r2SCAN+rVV10 run on Ca₂IrB [No. 160] finished: enthalpy of formation = -0.44 eV atom⁻¹
r²SCAN run on Nd₂PdO₄ [No. 64] finished: atomic volume = 14.5 Å³/atom
r2SCANh run on Ca₁₆Ge₁₅SbO₄₈ [No. 2] finished: magnetic moment per atom = 0.00 μB/atom
r2SCAN+rVV10 run on Ir₃Se₈ [No. 148] finished: bulk modulus B = 100 GPa
r²SCAN run on Sm₂Mo₂C₃ [No. 12] finished: mass density = 8.09 g/cm³, E_compound − E_competing phases = -46 meV/atom, N(E_F) = 0.23 per eV per atom
LDA run on Pt₅Be₄Cd [No. 123] finished: shear modulus μ = 94 GPa, elastic modulus (E) = 248 GPa
r2SCAN+rVV10 run on RbYO₂ [No. 166] finished: bulk modulus B = 91 GPa
r²SCAN run on Ir6ZnGa5 [Immm] finished: magnetic moment per atom = 0.00 μB/atom
LDA run on Ga₃AlN₄ [No. 6], (011) surface finished: surface energy γ = 2.11 J m⁻²
r²SCAN run on Sc₃Cu₄Ga₄ [No. 71], (114) surface finished: surface energy γ = 1.41 J m⁻²
r²SCAN run on Ti2V2C3 [C2/m], (001) surface finished: vacuum work function = 3.65 eV
r²SCAN run on Pd₃Ga₇ [No. 229] finished: bulk modulus B = 108 GPa
r2SCAN+D4 run on boron nitride [No. 42] finished: minimum optical phonon frequency at q = 0 = 773 1/cm, highest zone-centre vibrational frequency including the LO shift = 1624 1/cm, out-of-plane static dielectric constant = 2.97
r²SCAN run on Mo2N [I41/amd], (101) surface finished: vacuum work function = 3.87 eV; vs observed: Mo2N (phase not stated): work function = 5.33 eV
r²SCAN run on Sc₂TlC [No. 194] finished: magnetic moment per atom = 0.00 μB/atom
r2SCAN+U+rVV10 run on Ba2VO4 [P21/c] (remark: the magnetic order is undecided) finished: maximum atomic magnetic moment μ_max = 0.69 μB, saturation magnetization = 0.10 T, energy gain of the FM state over the most stable alternative spin configuration = -1 meV per magnetic atom
HSE run on Na₂ReO₃ [No. 193] finished: computed band gap = 2.95 eV
r2SCAN+rVV10 run on Cs2Se2 [Pbam] finished: magnetic moment per atom = 0.00 μB/atom
HSE run on ZnMnSn₂O₆ [No. 146] finished: magnetic moment per atom = 0.00 μB/atom
HSE run on KSn(SO₄)F [No. 2] finished: computed band gap = 4.80 eV
r²SCAN run on MnCoAl₅ [No. 123] finished: shear modulus μ = 72 GPa, elastic modulus (E) = 176 GPa
band alignment (HSE06, as a correction to r2SCAN+rVV10) run on Cu₂MgGeTe₃S [No. 8], (130) surface, against: water finished: energy difference E_C − E(H⁺/H₂) at pH 7 (HSE06, vacuum scale) = -0.08 eV, VBM offset below the O₂/H₂O redox level at pH 7 (HSE06) = 0.05 eV, min(HER margin, OER margin) at pH = 7 from HSE06 = -0.08 eV
GGA-PBEsol run on HfTa₂C₂ [No. 71] finished: enthalpy of formation = -0.74 eV atom⁻¹
HSE run on KGaGeS4 [P21] finished: computed band gap = 3.67 eV